crystal & space group & method & result \\
\hline
scandium ruthenium carbide (Sc3RuC3) & Cmcm, #63 & DFT-r2SCAN & net magnetic moment μ 0.0 μB per atom \\
Ba2Zn4GeSi3 & P-4m2 & DFT-r2SCAN & Ba 5d PDOS at E_F (states/eV/Ba atom) 0.19; Zn 3d PDOS at E_F (states/eV/Zn atom) 0.014; Ge 4s PDOS at E_F (states/eV/Ge atom) 0.065; Ge 4p PDOS at E_F (states/eV/Ge atom) 0.48; Si 3p PDOS at E_F (states/eV/Si atom) 0.40 \\